Calculated properties

Calculations on the gas-phase reaction [Ge(OMe)2]2 → 2 Ge(OMe)2 with PBE0-D3(BJ) (remark: not checked against measurements) yield a ΔH_diss at 298 K of 102.4 kJ/mol and a ΔS(298 K, 1 bar) for the reaction of 194 J/(mol K).
Calculations on the reaction SiCl4(g) + H* → SiCl3* + HCl(g) (exchange with a surface group; the two bonds swap partners) at a surface Si atom at a step's edge on H-covered Si(001)-2×1 with unrebonded SB steps (4.73 nm² cell) with HSE06-D3(BJ)//r2SCAN+rVV10 (remark: not checked against measurements) yield an E_ads before reaction (negative = bound) of -0.44 eV, a reaction energy from separated reactants to separated products of 0.55 eV, a ΔE_rxn from the separated reactants to the adsorbed products, prior to desorption of 0.33 eV and a desorption energy of the volatile product of 0.22 eV.
Calculations on the gas-phase dissociative electron attachment e⁻ + ZrCl4(SMe2) → ZrCl3(SMe2)⁻ + Cl with B2GP-PLYP-D3(BJ)//ωB97X-D3(BJ) (remark: not checked against measurements; a ground state's spin is unsure) yield a thermochemical reaction threshold ΔE(0 K) of 3.95 eV.
With B2GP-PLYP-D3(BJ)//ωB97X-D3(BJ), we obtain for RuOI⁻ formation by electron attachment to gas-phase RuOI2 with loss of a neutral iodine atom (remark: not checked against measurements; a ground state's spin is unsure) a thermochemical reaction threshold ΔE(0 K) of 0.38 eV.
With r2SCAN + a Boltzmann size-effect model, we obtain for RuScSi in Pnma ((110) single crystal, in-plane transport perpendicular to [001], fully diffuse surface scattering (p = 0)) (remark: not checked against measurements; its bulk resistivity comes from a calculation that missed its lab check) a film resistivity ρ at t = 5 nm, T = 295 K of 133 micro-ohm cm, a film resistivity ρ at t = 10 nm, T = 295 K of 119 micro-ohm cm and a film resistivity ρ at t = 20 nm, T = 295 K of 113 micro-ohm cm.
Calculations on the CsCl-type NiAl(110) / one sheet of 2H-TaS2 / CsCl-type NiAl(110) junction (from the bottom layer upward, supercells of 4:5:4 surface cells, maximum applied strain 1.4%, layer-to-layer rotations of 25° then 25° in the close-packed rows, zigzag rows for the sheet) with vdW-DF-cx (remark: the same calculation in r2SCAN missed its lab check; an idealized interface) yield a work of adhesion (between the 2H-TaS2 and the upper NiAl) of 1.39 J/m².
With DFT-r2SCAN, we obtain for one N atom replacing one O atom in amorphous In-Zn oxide (In:Zn atomic ratio 2:1) (O site originally coordinated by three In at 2.04, 2.05 and 2.11 Å, Fermi level at the CBM, relative to ½N2 and ½O2) (remark: a learned potential made the glass; not checked against measurements, and a related check on crystals missed; one site in one model) an E^f (q = -1) of 4.59 eV.
Calculations on the perovskite compound SrZrO3 (Pnma phase, (110) film biaxially strained by +2%, pseudocubic setting with a ≤ b) with DFT (LDA) (remark: not checked against measurements) yield an a of 4.057 Å, a cell parameter along the b axis of 4.057 Å, a cell length c of 4.136 Å, a cell volume divided by the number of formula units of 68.04 Å^3, an average cation–anion–cation bond angle between linked octahedra of 154.6 deg and a max(abs(α − 90°), abs(β − 90°), abs(γ − 90°)) of 2.3 deg.
Calculations on an O atom (bonded to 1 In and 2 Ga; 3.59 Å from the defect) at interstitial H (charge +1; as a hydroxyl; nearest metals Zn at 2.4 Å, Ga at 2.4 Å, In at 2.4 Å, Ga at 2.8 Å and In at 2.8 Å) in amorphous mixed oxide of indium, gallium and zinc in the atomic proportions 1:2:1 with HSE06 on r2SCAN geometries (remark: such values missed their lab check; a learned potential made the glass) yield a NQCC C_Q for ¹⁷O of 6.58 MHz.
Calculations on MoO2Cl2(ads) on clean Al(111) (associative (non-dissociative) adsorption at 0.91 nm⁻²) with rev-vdW-DF2 (remark: the same calculation in r2SCAN+rVV10 missed its lab check; partly dissociated, with a bond stretched by over 18%; at best metastable, as a reacted form is lower in r2SCAN+rVV10) yield an adsorption energy (negative if bound) of -2.39 eV.
Calculations on the reaction Ru(tmm)(CO)3* → Ru(CH2C(CH)CH2)(CO)3* + H* on Ru/Si-terminated CsCl-type RuSi(110) (tmm: trimethylenemethane) with harmonic transition-state theory on optB88-vdW//rev-vdW-DF2 (remark: the same calculation in rev-vdW-DF2 missed its lab check on barriers; the barrier may be too low, as DFT didn't follow the whole path) yield a log10 of the forward rate coefficient in s⁻¹ at 200 °C of 3.5, a log10 of the forward rate coefficient in s⁻¹ at 300 °C of 5.1, a log10 of the forward rate coefficient in s⁻¹ at 400 °C of 6.3, a log10(k_rev/s⁻¹) at 300 °C, per site at unit coverages of -5.2 and a reactive sticking coefficient at 300 °C (log10) of -7.0.
Calculations on gaseous BuPO3H2 (name: butylphosphonic acid) with ωB97M-V without VV10//ωB97X-D3(BJ) yield a magnitude of the dipole moment of 1.51 D and an isotropic static electronic polarizability of 12.5 Å^3.
Calculations on CoSi2(110) slab with Co/Si termination and a NH3 adsorbate layer (slab area 1.21 × 10⁻¹⁴ cm² per cell) with harmonic free energies on optB88-vdW//rev-vdW-DF2 (remark: not checked against measurements; rough, and ignores reactions) yield an equilibrium coverage at 200 °C and 10 Pa NH3 of 0.0 per nm², an equilibrium coverage at 300 °C and 10 Pa NH3 of 0.0 per nm² and an equilibrium coverage at 400 °C and 10 Pa NH3 of 0.0 per nm².
Calculations on an isolated pair of neutral Be and W atoms (lowest electronic state found, relative to the separate atoms) with scalar-relativistic r2SCAN (remark: not checked against measurements; lacks spin-orbit coupling, which matters here) yield an E_int at R = 0.7 Å of 158.4 eV, an E_int at R = 0.8 Å of 95.81 eV, an E_int at R = 0.9 Å of 58.49 eV, an E_int at R = 1 Å of 36.22 eV, an E_int at R = 1.1 Å of 23.03 eV and an E_int at R = 1.2 Å of 15.23 eV.
Calculations on an O atom (bonded to 3 In and 1 Zn at 2.08 to 2.37 Å) in a-InGaZnO4 at a low density of 5.24 g/cm³ (undefected host, quenched structure no. 5) with LAK on r2SCAN geometries (remark: such values missed their lab check; a learned potential made the glass) yield a NQCC C_Q for ¹⁷O of 3.77 MHz.
Calculations on solid Al2(C8H5F3NO)2(OtBu)4 (C8H5F3NO has SMILES [O-]C(=Cc1ccccn1)C(F)(F)F) (P21/c molecular crystal with 4 formula units in the primitive unit cell) with rev-vdW-DF2 yield a mean bond length ⟨d(Al–O)⟩ of 1.832 Å, a mean bond length ⟨d(Al–N)⟩ of 2.094 Å, a shortest intermolecular H···H distance of 2.13 Å, a shortest intermolecular carbon–hydrogen contact distance of 2.78 Å and a shortest intermolecular fluorine–hydrogen contact distance of 2.48 Å.